HSEsol run on CaFe₂BiO₆ (space group R3) finished: largest spin moment on one atom = 3.919 μB
PBEsol run on YbAuSb (space group P6₃mc), (101̄0) surface plane, film 12.1 angstroms in thickness finished: work function = 4.4 eV
r2SCAN+rVV10 run on ScMoO2 (space group R-3m), (11-20) surface, 7.6 Å film finished: work function = 2.0 eV
r²SCAN run on CdZn₂O₃ (space group I4̄m2), (100) surface plane, film 8.3 angstroms in thickness finished: computed band gap = 1.0 eV